First-principles data

At the DFT (PBEsol) level, Ti diffusion along the coincidence-site-lattice interface between Ru(0001) and N-terminated TiN(111) (lattices matched 16:13 by surface cells, in-plane rotation 13.9°, TiN lattice strained to fit by 0.3% and 0.3%) (remark: the same calculation in r2SCAN missed its lab check; an idealized interface) shows an excess energy of Ti on a substitutional site over the most favorable Ti configuration there of 0.00 eV and an energy of substitutional Ti paired with an Ru-site vacancy, relative to the lowest-energy Ti state there of 1.30 eV.
At the r2SCAN meta-GGA level, titanium volume diffusion in crystalline fcc aluminum (remark: this method missed its lab check) shows an excess energy of Ti on a substitutional site over the most favorable Ti configuration there of 0.00 eV and an energy of substitutional Ti paired with an Al-site vacancy, relative to the lowest-energy Ti state there of 0.64 eV.